DFT results

At the TASK level, an O vacancy with Mg in place of Hf beside it near the interface of amorphous HfO2 on amorphous In2O3 (at a depth of 0.6 Å in amorphous In2O3 from interface 1) (remark: one site in one model; a metastable level in HSE06; the glass itself may hold the carrier; involves a charge at which the stack's own anions bond to each other; the same calculation in HSE06 missed its lab check) shows an ε(+2/+1) − E_VBM, a-In2O3 of 0.59 eV.